DFT results

Task: estimate the DFT-PBEsol result for SSe3TiZr (Amm2) (remark: doubtful: the cell and its end members may not have kept one structure).
Answer: mixing energy relative to ZrTiS4 and ZrTiSe4 in the Cmmm structure 1.962 meV per atom